Computed values

| crystal | space group | theory | calculated E_g [eV] |
|---|---|---|---|
| ordered BaTe0.25Se0.75 | Pm-3m | WC | 1.8 |